Computed values

- Sr2CaZr3N6 (space group No. 12): hybrid DFT (HSE06) mean distance from Ca to its 6 nearest neighbours 2.559 Å, mean distance from Sr to its 6 nearest neighbours 2.597 Å
- Ba2CaPb3S6 (space group No. 12): DFT (r2SCAN) mean distance from Ca to its 6 nearest neighbours 2.922 Å, mean distance from Ba to its 6 nearest neighbours 3.126 Å
- BaCa4Te5 (space group No. 12): DFT (PBEsol) mean distance from Ca to its 6 nearest neighbours 3.181 Å
- Sr3CaMg2Se6 (space group C2): DFT (r2SCAN) mean distance from Ca to its 6 nearest neighbours 2.983 Å, mean distance from Sr to its 6 nearest neighbours 3.064 Å
- Ca2MgY3Te3Se3 (space group No. 8): DFT (r2SCAN) mean distance from Ca to its 6 nearest neighbours 3.023 Å, mean distance from Mg to its 6 nearest neighbours 2.909 Å